Relaxed structures from a DFT study of these cases:
- N on O's site with added H near the interface of amorphous SiO2 on amorphous InGaZnO4
- N on O's site near the interface of amorphous SiO2 on amorphous InGaZnO4

They can include metastable forms and reference structures, such as a clean host or a free molecule. Learned potentials proposed many of the starting structures, and made any amorphous part.

A periodic cell (Ga20HIn20NO149Si35Zn20, charge +6), relaxed in HSE06:
246
Lattice="11 0 0 0 11 0 0 0 26.3236" pbc="T T T"
Si 9.114 10.076 0.03
O 6.82 4.543 0.085
O 7.449 9.938 0.109
O 4.522 10.316 0.139
Zn 0.342 5.813 0.334
Zn 8.895 2.147 0.352
O 1.435 7.515 0.449
O 6.633 1.898 0.47
O 4.57 3.729 0.527
Ga 6.128 0.151 0.64
O 9.602 0.474 0.56
O 1.995 2.418 0.629
O 1.862 10.324 0.723
In 5.258 5.785 0.818
O 9.452 6.061 0.943
O 6.365 7.545 1.119
O 9.771 9.001 1.108
Ga 0.614 8.947 1.469
In 8.333 7.541 1.703
Zn 2.995 3.749 1.764
O 9.248 3.166 1.981
O 1.143 4.803 2.009
In 1.871 0.98 2.118
Zn 4.666 9.34 2.547
O 5.998 10.826 2.456
O 4.391 5.343 2.685
O 3.005 8.169 2.743
Ga 10.771 3.745 2.807
Zn 1.653 6.39 2.999
O 0.332 7.773 3.017
O 0.675 10.344 3.012
Zn 7.946 2.424 3.06
O 3.157 2.459 3.267
O 3.36 10.788 3.276
O 0.577 2.164 3.441
O 8.18 8.537 3.531
O 6.183 2.754 3.612
Zn 7.413 10.314 3.743
Ga 5.587 4.463 3.811
Zn 4.158 6.942 3.823
Ga 2.165 9.465 3.78
In 4.824 1.168 3.943
O 7.01 5.628 3.918
O 8.547 0.981 4.298
In 10.574 0.554 4.412
O 10.17 4.506 4.386
O 5.281 8.36 4.374
In 9.985 7.987 4.529
O 2.602 6.229 4.788
Zn 6.925 7.483 4.879
Ga 2.205 2.301 4.954
O 6.166 10.96 5.182
In 8.37 4.892 5.298
O 4.891 4.64 5.517
O 1.957 9.11 5.549
O 9.977 9.818 5.515
O 1.172 0.901 5.681
O 3.828 1.74 5.721
O 8.601 6.936 5.749
O 1.823 3.816 5.983
Zn 0.164 4.697 6.037
O 0.136 6.845 6.016
Zn 5.142 9.426 6.044
Ga 1.873 7.396 6.063
In 7.434 1.244 6.201
Ga 3.216 5.03 6.264
O 7.561 3.333 6.384
H 9.836 9.711 6.467
Ga 5.67 3.807 7.024
O 6.369 8.24 7.07
In 1.866 10.603 7.126
O 3.945 10.282 7.247
O 9.56 4.971 7.315
Ga 9.772 6.848 7.34
Ga 4.255 1.069 7.432
O 2.77 6.557 7.383
O 5.808 2 7.544
N 9.706 1.492 7.568
O 3.935 4.16 7.806
O 7.56 0.058 7.946
O 6.612 5.184 7.888
O 9.237 8.517 7.944
O 10.598 0.765 7.978
Ga 7.534 9.21 8.107
O 2.673 1.443 8.415
O 9.45 2.429 8.364
Ga 8.098 4.147 8.43
Zn 5.744 6.833 8.381
O 1.397 9.277 8.644
Ga 2.621 3.295 8.682
O 0.102 6.793 8.888
O 0.864 3.773 8.963
Zn 10.567 8.739 9.316
Ga 6.801 1.093 9.359
In 2.344 7.317 9.352
O 4.445 7.725 9.484
O 5.051 0.524 9.666
Zn 0.065 2.162 9.702
O 7.105 2.955 9.656
Ga 10.799 5.162 9.657
O 8.957 4.996 9.901
O 6.991 8.954 9.854
In 5.019 9.521 10.276
O 3.443 3.219 10.393
Zn 5.413 3.794 10.466
Zn 1.388 9.968 10.548
O 6.103 5.661 10.656
O 3.129 5.926 10.713
O 10.155 10.036 10.7
O 1.116 0.935 10.841
In 3.297 1.178 10.785
O 7.691 0.524 10.922
O 1.447 8.123 11.214
O 3.256 10.149 11.234
Ga 7.872 5.747 11.285
O 9.912 2.34 11.36
O 0.486 5.066 11.371
Ga 4.683 6.587 11.395
In 8.257 9.502 11.438
Zn 2.392 4.417 11.562
Ga 10.52 0.61 11.79
O 8.597 7.331 11.795
In 7.823 2.373 11.872
O 5.68 2.583 12.042
O 4.955 8.284 12.173
Zn 10.471 3.877 12.577
O 7.763 4.4 12.567
In 0.491 6.865 12.581
O 3.344 1.563 12.889
In 2.888 8.989 13.011
O 4.618 5.619 13.138
Si 4.947 1.751 13.293
O 9.923 10.849 13.293
O 7.519 9.453 13.422
O 5.694 0.358 13.457
O 2.35 4.354 13.529
O 2.38 6.971 13.588
O 10.268 5.516 13.654
O 10.46 8.286 13.669
Zn 8.617 7.675 13.781
Ga 5.861 8.704 13.772
O 1.377 10.118 13.771
O 0.029 2.527 13.902
O 8.355 1.939 13.978
In 6.164 4.339 13.997
Si 3.23 5.654 14.043
Si 10.852 9.79 14.139
Zn 7.416 0.237 14.352
In 2.139 2.441 14.375
O 4.94 2.787 14.511
O 6.722 7.214 14.458
O 4.274 9.118 14.656
Si 9.676 2.395 14.859
Si 9.94 5.348 15.24
O 9.347 3.869 15.436
O 3.598 5.604 15.591
O 8.827 6.498 15.604
O 10.314 9.874 15.666
O 6.657 4.971 15.815
Si 7.185 6.454 15.856
O 10.009 1.415 16.072
O 0.279 5.591 16.067
Si 4.22 9.72 16.21
O 2.089 2.067 16.269
O 5.544 10.646 16.252
O 7.957 10.924 16.418
O 2.894 10.562 16.5
Si 9.604 10.955 16.625
O 6.766 7.311 17.129
O 4.426 3.686 17.153
Si 3.684 5.097 17.151
O 4.423 8.518 17.234
Si 6.593 0.234 17.336
Si 2.545 0.951 17.321
O 6.364 1.817 17.492
Si 0.66 5.524 17.643
O 2.18 4.985 17.715
O 4.566 6.104 18.046
Si 5.396 7.473 17.997
O 3.885 1.356 18.14
Si 5.01 2.52 18.085
O 0.569 7.024 18.229
O 9.961 10.726 18.152
O 1.355 0.729 18.367
O 10.597 4.567 18.389
O 6.548 10.482 18.742
Si 10.911 0.687 19.073
O 10.103 2.083 19.121
O 5.877 8.043 19.426
O 5.373 3.115 19.536
Si 10.308 3.588 19.647
O 2.568 8.13 19.576
Si 1.117 7.42 19.692
Si 5.906 9.591 19.942
O 4.36 9.936 20.275
O 3.076 4.056 20.407
O 0.093 0.081 20.54
O 9.038 4.115 20.532
O 1.279 6.057 20.537
O 0.131 8.443 20.454
O 0.599 3.534 20.599
Si 4.637 3.894 20.729
Si 3.281 8.872 20.831
O 5.207 5.399 20.932
Si 1.703 4.594 21.036
Si 0.548 9.754 21.321
O 6.724 9.815 21.296
O 2.137 9.68 21.637
O 3.94 7.704 21.761
O 4.815 3.07 22.107
Si 8.715 4.011 22.108
Si 4.893 6.454 22.106
O 7.425 3.105 22.402
O 6.322 7.044 22.542
O 1.812 4.683 22.646
O 10.793 9.77 22.735
O 6.022 0.897 22.845
O 10.049 3.451 22.838
O 8.786 8.076 22.844
Si 6.699 10.441 22.793
O 8.438 5.445 22.887
Si 6.043 2.486 22.958
Si 7.768 6.893 23.179
O 8.274 10.649 23.157
O 4.229 5.608 23.361
Si 9.37 9.495 23.378
Si 2.801 5.003 23.851
O 5.942 9.519 23.872
Si 10.428 3.439 24.392
O 5.801 2.918 24.518
O 0.565 2.344 24.73
O 2.849 3.627 24.744
O 2.181 6.228 24.763
O 7.518 6.899 24.821
O 2.721 9.03 24.988
O 9.627 9.447 24.979
O 2.78 0.839 25.06
O 8.974 3.166 25.127
O 10.719 4.917 25.051
Si 2.075 2.308 25.316
In 6.039 8.387 25.483
In 8.601 5.235 25.562
Si 2.634 7.524 25.61
Si 2.98 10.411 25.815
Si 5.91 3.205 26.08
O 4.188 7.228 26.066

A periodic cell (Ga20In20NO149Si35Zn20, charge +5), relaxed in r2SCAN:
245
Lattice="11 0 0 0 11 0 0 0 26.3236" pbc="T T T"
O 6.836 4.521 0.045
Si 9.195 10.055 0.12
O 4.614 10.273 0.096
O 7.517 9.926 0.167
Zn 8.872 2.096 0.361
Zn 0.383 5.796 0.396
O 1.447 7.49 0.436
O 6.691 1.877 0.489
O 4.602 3.68 0.569
Ga 6.178 0.129 0.677
O 9.652 0.469 0.665
O 2.073 2.44 0.663
O 1.938 10.342 0.738
In 5.283 5.768 0.807
O 9.49 6.035 0.959
O 6.398 7.518 1.15
O 9.847 8.959 1.167
Ga 0.717 8.812 1.614
Zn 2.99 3.793 1.841
In 8.382 7.502 1.776
O 9.083 3.273 1.929
O 1.064 4.704 2.015
In 1.838 0.968 2.127
O 5.981 10.827 2.484
O 4.308 5.338 2.641
Zn 4.668 9.36 2.599
Ga 10.685 3.606 2.708
O 2.944 8.347 2.663
Zn 7.822 2.422 2.982
O 0.702 10.229 3.024
O 0.176 7.634 3.111
O 0.375 2.005 3.266
O 3.05 2.529 3.385
O 3.365 10.885 3.357
O 6.056 2.806 3.461
Zn 0.976 5.965 3.482
Zn 3.851 6.946 3.646
O 8.082 8.541 3.557
Ga 5.557 4.528 3.764
O 7.033 5.636 3.789
Zn 7.421 10.332 3.76
Ga 2.218 9.542 3.865
In 4.838 1.207 3.999
O 8.458 1.039 4.198
O 10.369 4.583 4.329
In 10.517 0.468 4.397
O 5.122 8.249 4.377
In 9.921 8.238 4.657
O 2.463 6.161 4.803
Zn 6.839 7.451 4.819
Ga 2.304 2.309 5.095
In 8.438 4.887 5.146
O 6.138 10.918 5.21
O 4.902 4.692 5.486
O 1.211 0.921 5.622
O 1.936 9.111 5.599
O 9.809 9.999 5.62
O 8.546 6.913 5.72
O 3.937 1.807 5.84
Zn 5.069 9.377 6.01
O 7.523 3.309 6.136
O 0.089 6.838 6.051
Ga 1.82 7.392 6.094
In 7.533 1.17 6.164
O 1.858 3.793 6.173
Zn 0.171 4.635 6.157
Ga 3.26 5.072 6.287
Ga 5.732 3.766 6.924
O 6.317 8.223 7.049
In 1.824 10.645 7.134
O 9.551 4.915 7.3
Ga 9.68 6.8 7.303
O 3.929 10.26 7.274
O 2.823 6.594 7.371
Ga 4.347 1.024 7.538
N 9.732 1.542 7.556
O 5.924 1.987 7.563
O 4.023 4.18 7.817
O 6.649 5.153 7.84
O 7.625 0.037 7.955
O 10.685 0.891 7.989
Ga 7.508 9.193 8.06
O 9.082 8.273 8.165
Zn 5.741 6.793 8.339
O 2.676 1.451 8.412
O 9.37 2.443 8.385
Ga 8.107 4.177 8.476
Ga 2.624 3.32 8.589
O 1.374 9.297 8.652
O 0.861 3.785 8.94
O 0.187 6.79 8.89
Zn 10.548 8.755 9.241
Ga 6.833 1.125 9.311
In 2.325 7.323 9.346
O 4.448 7.688 9.474
O 5.045 0.578 9.581
Zn 0.056 2.202 9.707
O 7.107 2.995 9.701
Ga 10.828 5.187 9.662
O 6.936 8.989 9.829
O 8.98 5.034 9.911
In 4.976 9.544 10.188
O 3.435 3.249 10.348
Zn 5.378 3.818 10.412
Zn 1.333 9.985 10.546
O 6.108 5.675 10.626
In 3.252 1.207 10.728
O 3.102 5.935 10.724
O 10.148 10.058 10.666
O 1.087 0.961 10.842
O 7.67 0.554 10.912
O 3.238 10.179 11.163
Ga 7.871 5.776 11.284
Ga 4.678 6.614 11.347
O 1.476 8.162 11.257
O 9.896 2.372 11.356
O 0.49 5.058 11.382
In 8.234 9.512 11.385
Zn 2.39 4.402 11.549
Ga 10.485 0.629 11.777
O 8.612 7.357 11.785
In 7.802 2.416 11.854
O 5.658 2.668 12.083
O 4.927 8.313 12.14
Zn 10.459 3.889 12.581
O 7.779 4.439 12.575
In 0.475 6.874 12.573
O 3.316 1.558 12.845
In 2.866 8.993 12.952
O 4.596 5.64 13.112
Si 4.908 1.758 13.282
O 9.887 10.867 13.285
O 5.685 0.374 13.427
O 7.509 9.472 13.397
O 2.329 4.363 13.515
O 2.351 6.986 13.614
O 10.256 5.529 13.654
O 10.451 8.305 13.674
Ga 5.835 8.739 13.732
O 1.368 10.163 13.727
Zn 8.602 7.712 13.764
O 0.012 2.543 13.912
O 8.328 1.97 13.984
In 6.11 4.322 13.95
Si 3.212 5.667 14.028
Si 10.849 9.818 14.12
Zn 7.428 0.248 14.299
In 2.148 2.447 14.371
O 6.694 7.23 14.401
O 4.845 2.775 14.525
O 4.244 9.127 14.628
Si 9.655 2.423 14.866
Si 9.915 5.374 15.238
O 9.323 3.895 15.449
O 3.594 5.593 15.577
O 8.791 6.522 15.586
O 10.349 9.91 15.661
O 6.616 4.978 15.77
Si 7.141 6.466 15.802
O 9.984 1.448 16.089
O 0.249 5.619 16.079
Si 4.196 9.729 16.18
O 5.539 10.632 16.222
O 2.056 2.102 16.284
O 7.961 10.904 16.386
O 2.878 10.594 16.464
Si 9.605 10.971 16.619
Si 3.676 5.087 17.138
O 6.712 7.33 17.073
O 4.438 3.687 17.152
O 4.371 8.534 17.224
Si 6.596 0.22 17.3
Si 2.535 0.969 17.314
O 6.369 1.806 17.449
Si 0.655 5.521 17.648
O 2.168 4.955 17.699
O 4.537 6.111 18.04
Si 5.359 7.486 17.972
O 3.887 1.357 18.129
Si 5.027 2.513 18.071
O 0.602 7.022 18.245
O 9.95 10.733 18.151
O 1.354 0.728 18.371
O 10.594 4.569 18.411
O 6.56 10.479 18.716
Si 10.909 0.679 19.084
O 10.104 2.079 19.151
O 5.872 8.042 19.397
O 5.426 3.095 19.522
O 2.617 8.129 19.585
Si 10.327 3.586 19.676
Si 1.169 7.406 19.706
Si 5.938 9.587 19.932
O 4.4 9.951 20.29
O 3.122 4.006 20.373
O 0.1 0.053 20.543
O 1.349 6.034 20.533
O 0.177 8.416 20.485
O 0.64 3.517 20.599
O 9.078 4.121 20.587
Si 4.685 3.876 20.718
Si 3.327 8.875 20.846
O 5.226 5.394 20.912
Si 1.764 4.563 21.029
Si 0.582 9.74 21.343
O 6.786 9.788 21.273
O 2.177 9.685 21.642
O 3.999 7.707 21.771
O 4.87 3.061 22.102
Si 4.955 6.449 22.104
Si 8.77 4.003 22.17
O 7.476 3.093 22.456
O 6.407 7.02 22.492
O 1.899 4.649 22.635
O 6.065 0.866 22.808
O 10.846 9.761 22.766
Si 6.758 10.411 22.782
O 10.118 3.441 22.874
O 8.85 8.066 22.909
Si 6.081 2.455 22.971
O 8.496 5.432 22.967
Si 7.81 6.893 23.228
O 8.33 10.644 23.151
O 4.307 5.602 23.368
Si 9.426 9.498 23.431
Si 2.863 5.016 23.854
O 6.021 9.465 23.851
Si 10.496 3.417 24.437
O 5.804 2.841 24.536
O 2.217 6.265 24.704
O 0.648 2.329 24.755
O 2.914 3.658 24.771
O 7.521 6.896 24.856
O 2.756 9.043 24.993
O 9.69 9.489 25.028
O 2.882 0.862 25.083
O 9.033 3.127 25.148
O 10.786 4.896 25.094
Si 2.161 2.324 25.353
In 6.056 8.416 25.543
In 8.641 5.216 25.581
Si 2.652 7.532 25.609
Si 3.038 10.418 25.834
Si 5.928 3.172 26.095
O 4.205 7.224 26.074

A periodic cell (Ga20In20NO149Si35Zn20, charge +1), relaxed in r2SCAN:
245
Lattice="11 0 0 0 11 0 0 0 26.3236" pbc="T T T"
O 6.873 4.57 0.003
Si 9.301 10.06 0.101
O 7.611 9.988 0.17
O 6.739 1.922 0.443
O 9.788 0.511 0.486
Zn 8.909 2.126 0.464
O 1.498 7.497 0.485
O 4.64 3.764 0.564
Zn 0.442 5.777 0.55
Ga 6.253 0.177 0.684
O 2.166 2.561 0.702
O 2.143 10.475 0.803
In 5.367 5.811 0.93
O 9.541 6.058 0.966
O 6.599 7.49 1.137
O 9.949 9 1.176
In 8.565 7.527 1.93
Ga 0.799 8.645 1.879
O 9.059 3.345 1.966
Zn 2.984 3.914 1.997
In 1.893 1.038 2.141
O 1.055 4.785 2.194
O 5.939 10.836 2.45
O 4.296 5.414 2.703
Zn 4.576 9.401 2.702
Ga 10.653 3.674 2.787
O 2.669 8.41 2.785
Zn 7.742 2.59 3.056
O 10.866 7.489 3.138
O 0.663 10.197 3.124
O 0.344 2.011 3.155
O 5.895 2.896 3.166
O 3.402 10.925 3.378
O 3.029 2.527 3.454
O 8.079 8.613 3.638
Zn 7.383 10.381 3.718
Zn 3.649 6.975 3.753
Ga 5.578 4.573 3.867
O 7.012 5.738 3.862
O 8.455 1.04 3.994
In 4.877 1.281 4.005
Zn 0.725 5.919 3.966
Ga 2.197 9.72 4.058
O 5.051 8.295 4.312
In 10.502 0.575 4.356
O 10.312 4.497 4.457
In 9.866 8.296 4.814
Zn 6.801 7.494 4.882
O 2.344 6.251 4.957
Ga 2.357 2.239 5.192
O 6.166 10.986 5.194
In 8.437 4.999 5.324
O 4.691 4.674 5.472
O 1.3 0.764 5.559
O 7.115 3.403 5.563
O 2.408 9.192 5.74
O 9.805 10.146 5.662
O 3.995 1.712 5.917
O 8.555 7.007 5.852
Zn 5.038 9.414 5.99
In 7.609 1.343 6.055
O 1.673 3.688 6.11
O 0.135 7.209 6.101
Ga 3.024 5.02 6.29
Zn 10.765 3.497 6.505
Ga 1.854 7.627 6.536
Ga 5.614 3.733 6.839
N 9.535 1.965 6.879
O 6.287 8.123 6.934
O 9.461 4.91 7.298
In 1.935 10.661 7.341
O 2.997 6.498 7.429
Zn 9.769 10.923 7.439
O 6.09 1.994 7.52
Ga 9.943 6.809 7.493
O 4.179 10.191 7.543
Ga 4.504 1.014 7.68
O 3.889 3.998 7.767
O 6.606 5.022 7.797
O 7.755 10.863 7.833
Ga 7.58 8.963 7.981
Zn 5.607 6.656 8.187
O 1.599 8.746 8.221
O 8.982 2.373 8.258
O 9.282 8.362 8.258
O 2.788 1.332 8.461
Ga 8.081 4.092 8.55
O 0.251 0.149 8.622
Ga 2.589 3.155 8.709
O 0.345 6.382 8.766
O 0.753 3.418 8.902
Ga 6.997 1.111 9.195
Zn 10.617 1.831 9.384
In 2.353 7.079 9.419
O 4.501 7.521 9.481
O 5.18 0.64 9.569
Ga 10.853 4.897 9.636
O 6.879 8.882 9.699
Zn 0.473 9.35 9.727
In 4.859 9.534 9.743
O 7.036 2.976 9.799
O 9.013 4.911 9.939
O 3.454 3.085 10.425
Zn 5.352 3.711 10.537
O 6.178 5.567 10.737
O 7.78 0.472 10.755
O 3.228 5.752 10.757
O 3.132 10.031 10.841
In 3.198 1.049 10.897
O 10.301 10.124 10.989
O 1.351 8.05 11.103
In 8.361 9.403 11.053
O 9.925 2.24 11.243
Ga 7.953 5.678 11.302
O 0.512 4.941 11.356
Ga 4.763 6.588 11.364
Zn 2.375 4.276 11.581
O 8.839 7.22 11.723
In 7.868 2.32 11.758
O 1.35 1.475 11.884
Ga 10.717 0.644 11.962
O 4.874 8.322 12.077
O 5.776 2.484 12.194
Zn 10.424 3.805 12.509
In 0.324 6.846 12.454
O 7.907 4.332 12.584
In 2.781 8.911 12.679
O 3.643 1.169 13.002
O 7.654 9.386 13.027
O 4.647 5.533 13.129
Si 5.169 1.504 13.428
O 2.312 6.827 13.422
O 5.956 0.089 13.495
O 2.444 4.136 13.513
Ga 5.813 9.069 13.544
O 9.973 10.946 13.522
O 10.276 5.46 13.643
Zn 8.573 7.755 13.651
O 10.467 8.28 13.754
O 1.415 10.081 13.758
In 1.949 2.035 13.945
In 6.183 4.154 13.907
Si 3.198 5.548 13.944
Zn 7.899 0.066 14.002
O 8.27 1.972 13.977
O 10.864 2.6 13.965
Si 10.906 9.769 14.214
O 6.65 7.597 14.456
O 4.141 9.179 14.488
O 5.281 2.476 14.684
Si 9.539 2.454 14.905
Si 9.832 5.373 15.193
O 9.175 3.926 15.488
O 3.473 5.619 15.531
O 8.717 6.554 15.454
O 6.468 5.16 15.607
Si 7.059 6.617 15.689
O 10.445 9.903 15.781
O 2.13 1.947 15.928
O 9.857 1.468 16.139
O 0.125 5.609 16.108
Si 4.123 9.65 16.056
O 5.448 10.576 16.204
O 7.952 10.779 16.366
O 2.804 10.458 16.492
Si 9.576 10.956 16.642
Si 3.633 5.072 17.049
Si 2.496 0.945 17.11
O 4.434 3.689 17.054
O 6.729 7.294 17.111
O 4.334 8.425 17.074
Si 6.558 0.158 17.201
O 6.345 1.747 17.396
Si 0.63 5.489 17.628
O 2.135 4.898 17.665
Si 4.987 2.48 17.945
Si 5.319 7.448 17.902
O 3.809 1.37 17.985
O 4.487 6.072 18.002
O 1.276 0.861 18.173
O 0.619 6.997 18.23
O 9.898 10.764 18.197
O 10.598 4.567 18.473
O 6.537 10.458 18.658
Si 10.935 0.705 19.035
O 10.114 2.082 19.244
O 5.775 8.044 19.346
O 5.366 3.044 19.423
O 2.636 8.136 19.549
Si 10.352 3.591 19.737
Si 1.197 7.398 19.673
Si 5.917 9.586 19.873
O 4.391 9.972 20.283
O 3.138 3.983 20.425
O 0.279 0.048 20.46
O 1.399 6.046 20.524
O 0.202 8.409 20.453
O 0.663 3.542 20.665
Si 4.718 3.828 20.665
O 9.108 4.115 20.66
Si 3.364 8.846 20.818
O 5.276 5.343 20.851
Si 1.798 4.588 21.065
O 6.771 9.791 21.22
Si 0.634 9.727 21.308
O 4.066 7.669 21.704
O 2.213 9.605 21.665
O 4.973 3.008 22.035
Si 5.029 6.414 22.039
Si 8.828 3.976 22.247
O 6.496 6.969 22.384
O 7.556 3.031 22.521
O 1.935 4.743 22.663
O 10.862 9.788 22.708
O 8.916 8.035 22.846
Si 6.786 10.364 22.755
O 6.099 0.826 22.865
O 10.187 3.45 22.949
Si 6.128 2.425 22.994
O 8.54 5.411 23.008
O 8.366 10.608 23.082
Si 7.855 6.886 23.208
O 4.386 5.597 23.317
Si 9.46 9.47 23.399
O 6.12 9.353 23.803
Si 2.932 5.092 23.868
O 5.804 2.869 24.527
Si 10.577 3.461 24.521
O 2.351 6.37 24.7
O 0.742 2.379 24.801
O 2.982 3.731 24.764
O 7.561 6.922 24.817
O 9.707 9.429 24.992
O 2.989 0.958 25.099
O 2.801 9.109 25.059
O 9.121 3.173 25.23
O 10.89 4.942 25.15
Si 2.255 2.409 25.405
In 8.694 5.267 25.616
In 6.164 8.454 25.61
Si 2.722 7.599 25.691
Si 3.151 10.505 25.856
Si 5.952 3.23 26.094
O 4.267 7.304 26.197
O 4.761 10.318 26.293

A periodic cell (Ga20In20NO149Si35Zn20, charge -1), relaxed in r2SCAN:
245
Lattice="11 0 0 0 11 0 0 0 26.3236" pbc="T T T"
O 4.775 10.31 0.003
Si 9.321 10.076 0.093
O 7.63 9.979 0.159
O 9.777 0.558 0.36
O 6.731 1.896 0.402
O 1.558 7.491 0.521
Zn 8.861 2.145 0.618
O 4.649 3.763 0.561
Zn 0.471 5.791 0.585
Ga 6.283 0.161 0.728
O 2.192 2.509 0.72
O 2.128 10.447 0.796
In 5.425 5.801 0.963
O 9.571 6.043 0.987
O 6.689 7.455 1.142
O 10.003 9.055 1.176
In 8.67 7.572 1.94
Ga 0.925 8.728 1.93
Zn 2.999 3.886 1.998
In 1.898 1.008 2.195
O 9.027 3.268 2.162
O 1.071 4.742 2.183
O 6.039 10.762 2.473
O 4.31 5.397 2.69
Zn 4.609 9.377 2.737
Ga 10.679 3.627 2.851
O 2.697 8.462 2.851
O 5.984 2.845 3.143
O 10.934 7.488 3.087
O 0.738 10.262 3.132
O 0.416 2.01 3.252
O 3.508 10.939 3.307
Zn 7.847 2.47 3.444
O 3.125 2.549 3.461
O 8.162 8.545 3.695
Ga 5.572 4.506 3.814
Zn 3.656 6.987 3.75
O 7.031 5.63 3.901
Zn 0.794 5.924 3.904
Zn 7.374 10.276 3.881
In 5.029 1.209 4.012
O 8.517 0.805 4.144
O 5.137 8.188 4.245
Ga 2.237 9.88 4.18
O 10.354 4.583 4.46
In 10.625 0.645 4.676
In 9.957 8.181 4.824
O 2.407 6.142 4.934
Zn 6.83 7.394 4.879
Ga 2.57 2.226 5.202
O 6.092 10.851 5.257
O 1.812 0.549 5.382
In 8.405 4.936 5.399
O 4.769 4.621 5.466
O 7.229 3.191 5.554
O 2.691 9.006 5.708
O 10.674 9.817 5.762
O 4.285 1.929 5.928
O 8.581 6.962 5.868
Zn 4.998 9.295 5.968
O 0.197 6.989 6.122
N 10.085 1.854 6.303
O 1.868 3.578 6.289
Zn 10.833 3.606 6.25
Ga 3.15 4.992 6.287
In 7.999 1.305 6.365
Ga 1.898 7.54 6.519
Ga 5.633 3.512 6.741
O 6.195 7.927 6.939
O 9.444 4.797 7.32
In 1.994 10.496 7.257
O 3.028 6.398 7.445
O 8.149 10.478 7.396
Ga 10.013 6.63 7.536
O 6.169 1.831 7.62
Zn 10.024 9.89 7.607
O 4.25 10.151 7.586
Ga 4.536 0.97 7.661
O 6.59 4.909 7.689
O 4.01 3.916 7.918
Ga 7.518 8.818 7.857
O 2.769 1.275 8.201
Zn 10.415 1.688 8.24
O 1.602 8.612 8.177
O 9.225 8.145 8.286
Zn 5.654 6.597 8.358
Ga 2.405 3.044 8.464
O 0.342 10.972 8.503
O 8.503 2.233 8.567
Ga 7.978 4.035 8.618
O 0.599 3.24 8.848
O 0.361 6.166 8.817
Ga 6.851 1.477 9.428
In 2.291 6.963 9.402
O 4.36 7.627 9.5
O 6.845 9.093 9.574
O 5.058 0.716 9.697
Ga 10.782 4.669 9.682
In 4.765 9.614 9.716
Zn 4.844 4.113 9.838
O 6.615 3.311 9.956
O 8.947 4.903 9.963
Zn 0.927 9.646 9.97
O 3.157 3.039 10.268
O 6.283 6.113 10.443
O 3.474 5.567 10.593
O 2.86 10.117 10.744
O 7.67 0.694 10.911
In 8.369 9.611 10.864
O 10.313 10.312 10.872
In 3.162 1.124 10.963
O 1.39 8.015 11.096
Ga 7.925 5.858 11.229
Ga 4.775 6.737 11.319
O 9.775 2.536 11.45
O 0.539 4.985 11.352
Zn 2.363 4.265 11.532
O 8.973 7.309 11.662
Ga 10.573 0.902 11.794
In 7.742 2.705 11.798
O 1.278 1.587 11.958
O 4.757 8.495 12.055
In 0.137 6.915 12.346
O 5.723 2.52 12.381
Zn 10.583 3.845 12.635
O 7.607 4.671 12.611
In 2.694 8.941 12.713
O 7.562 9.466 12.789
O 3.611 1.111 13.056
O 4.565 5.722 13.09
O 9.932 0.075 13.399
O 2.182 6.872 13.402
O 2.449 4.169 13.469
Zn 8.51 7.913 13.542
Ga 5.758 9.203 13.521
Zn 7.911 0.238 13.564
Si 5.111 1.538 13.551
O 5.934 0.133 13.665
O 10.227 5.512 13.655
O 10.401 8.402 13.695
O 1.372 10.168 13.766
In 5.95 4.22 13.903
Si 3.109 5.626 13.898
In 1.895 2.019 13.973
O 8.211 2.108 14
Si 10.83 9.901 14.133
O 10.86 2.694 14.169
O 6.659 7.774 14.412
O 4.08 9.219 14.513
O 5.091 2.529 14.804
Si 9.452 2.545 14.972
Si 9.748 5.451 15.195
O 8.654 6.649 15.438
O 9.073 4.026 15.538
O 6.344 5.313 15.542
O 3.41 5.649 15.494
Si 7.002 6.739 15.629
O 10.361 10.038 15.698
O 2.118 2.026 15.956
O 0.034 5.669 16.137
Si 4.051 9.696 16.075
O 9.692 1.55 16.223
O 5.374 10.6 16.286
O 2.738 10.521 16.504
O 7.893 10.737 16.521
Si 9.493 0.005 16.653
Si 3.59 5.121 17.016
Si 2.475 1.013 17.125
O 4.404 3.75 17.075
O 6.646 7.412 17.055
O 4.209 8.464 17.099
Si 6.506 0.185 17.253
O 6.323 1.788 17.394
O 2.094 4.943 17.642
Si 0.578 5.5 17.633
Si 4.971 2.527 17.932
Si 5.251 7.507 17.876
O 3.794 1.419 17.998
O 4.444 6.119 17.976
O 1.276 0.96 18.211
O 9.948 10.754 18.177
O 0.557 6.992 18.279
O 10.594 4.537 18.496
O 6.428 10.553 18.747
Si 10.935 0.707 19.04
O 10.08 2.058 19.299
O 5.718 8.084 19.329
O 5.36 3.077 19.417
O 2.59 8.107 19.604
Si 1.145 7.379 19.718
Si 10.348 3.569 19.767
Si 5.848 9.607 19.91
O 3.127 4.005 20.433
O 4.324 9.961 20.355
O 0.307 0.026 20.45
O 0.153 8.392 20.495
O 1.34 6.026 20.568
O 0.662 3.513 20.696
Si 4.709 3.836 20.666
O 9.117 4.105 20.698
O 5.275 5.345 20.863
Si 3.321 8.811 20.875
Si 1.784 4.575 21.096
Si 0.603 9.717 21.331
O 6.718 9.767 21.255
O 4.046 7.637 21.742
O 2.168 9.551 21.731
O 4.964 2.993 22.022
Si 5.025 6.393 22.07
Si 8.825 3.951 22.284
O 6.489 6.954 22.408
O 7.542 3.01 22.527
O 1.939 4.729 22.69
O 10.81 9.825 22.71
O 8.904 8.024 22.831
Si 6.742 10.346 22.788
O 6.065 0.815 22.882
Si 6.108 2.415 23.002
O 10.161 3.41 23.01
O 8.536 5.395 23.015
O 8.322 10.589 23.108
Si 7.856 6.87 23.222
O 4.394 5.553 23.333
Si 9.427 9.459 23.413
O 6.084 9.331 23.833
Si 2.941 5.058 23.902
O 5.782 2.884 24.518
Si 10.576 3.438 24.584
O 2.389 6.342 24.736
O 0.751 2.356 24.822
O 2.987 3.687 24.774
O 7.582 6.915 24.826
O 9.696 9.384 24.992
O 2.997 0.921 25.098
O 2.847 9.078 25.069
O 10.915 4.933 25.163
O 9.145 3.17 25.337
Si 2.263 2.366 25.429
In 8.712 5.267 25.653
Si 2.767 7.577 25.724
In 6.195 8.452 25.657
Si 3.168 10.477 25.88
Si 5.954 3.215 26.096
O 4.318 7.284 26.215
O 6.885 4.553 26.313
